First-principles data

At the HSE06 on r²SCAN geometries level, Nb_Mg-doped MgZnO2 (Pmc21) at 12.5% site fraction, 2.6×10²¹ Nb/cm³ (periodically doped ordered alloy, neutral impurities, r2SCAN cell parameters from before doping, excluding SOC) (remark: not checked against measurements) shows a computed band gap of the undoped host of 3.845 eV. At the TASK on r²SCAN geometries level, GaN (P63mc) with P on 2.78% of the N sites (1.2×10²¹ cm⁻³) (periodic array of neutral dopants, at the undoped r2SCAN lattice, no spin-orbit coupling) (remark: not checked against measurements) shows a computed band gap of the undoped host of 2.987 eV and a computed gap between the doped cell's filled and empty bands (at the sampled k-points) of 2.730 eV. At the LAK on r²SCAN geometries level, 3C-SiC (space group F-43m) doped with 1.5×10²¹ cm⁻³ V occupying 3.12% of the Si sites (neutral dopant in a -42m configuration, repeated periodically, cell clamped at the dopant-free r2SCAN lattice, SO coupling ignored) (remark: not checked against measurements) shows a computed band gap of the undoped host of 2.134 eV. According to HSE06 on r²SCAN geometries, C2/m β-Ga2O3 with 4.17% Bi-for-Ga substitution (1.6×10²¹ dopants per cm³) (neutral dopant in a periodic supercell, site coordinated by 6 O, undoped r2SCAN lattice parameters, Cs site symmetry, without SOC) (remark: not checked against measurements) has a computed band gap of the undoped host of 4.149 eV and a computed gap between the doped cell's filled and empty bands (at the sampled k-points) of 2.817 eV. At the HSE06 on r²SCAN geometries level, V-doped Ge (Fd-3m, 6.8×10²⁰ cm⁻³, 1.56 at.% substitutional V) (neutral dopants arranged periodically, fixed undoped r2SCAN cell, without spin-orbit interaction, Ec evaluated at L) (remark: not checked against measurements; the band edge that is followed isn't the host's outermost in this method) shows a computed band gap of the undoped host of 0.734 eV.